Computed values

r²SCAN run on NiAs-type niobium(II) sulfide (space group P63/mmc) finished: lowest zone-center optical phonon frequency (negative if imaginary) = 146.7 cm-1
SevenNet-l3i5 (machine-learned potential) run on Sn3STe2 (space group P-3m1) finished: lowest zone-center optical phonon frequency (negative if imaginary) = -58.95 cm-1